DFT results

According to DFT (r2SCAN), Rh₂CuZn₈ [Immm] has a density of states at the Fermi level of 0.31 per eV per atom.
At the DFT (r2SCAN) level, La₂MgRh₄Sb₃ [P4̄m2] shows a density of states at the Fermi level of 0.54 per eV per atom.
According to DFT (r2SCAN), Pd₈Cu₂Ge [C2/m] has a density of states at the Fermi level of 0.66 per eV per atom.
According to r2SCAN+U+rVV10, CuPtCl₅ [C2/c] has a density of states at the Fermi level of 0.23 per eV per atom.